| Crystal | Symmetry | Case | Functional | Remark | ε_s | observed |
|---|---|---|---|---|---|---|
| zinc-blende GaN | F-43m | +3% shear strain between [110] and [001] | PBEsol+D3(BJ) | - | 10.3 | unstrained GaN (zincblende, F-43m): static permittivity 9.4 (300 K) |
| Li2AcBSe3S | Cm | - | r2SCAN | - | 11.4 | - |
| KSc2NbO6 | R3 | on the lattice of KLu2NbO6 | r2SCAN | - | 24.0 | - |
| LuInV2O8 | I-4m2 | - | PBEsol | - | 14.5 | - |
| SrAl2O4 | C2 | +1.5% biaxial strain in the (010) plane, other dimensions held | r2SCAN | - | 11.9 | - |
| Cd4MgS4Se | R3m | +0.8% biaxial strain in the (11-20) plane | r2SCAN | doubtful | 8.7 | - |
| Ca2SiF8 | C2/m | - | r2SCAN | - | 6.3 | - |
| RbGaC2O6 | R-3 | on the lattice of RbAlC2O6 | r2SCAN | - | 6.4 | - |
| KGaPH | P3m1 | - | PBEsol | - | 10.0 | - |
| MgAg2SiSe4 | Pmn2_1 | - | r2SCAN | - | 8.4 | - |
| MgCdGe2P3As | P1 | +3% uniaxial strain along [010] | r2SCAN | - | 12.5 | - |
| SrV2PdO8 | P-3 | - | r2SCAN+D3(BJ)-ATM | - | 15.2 | - |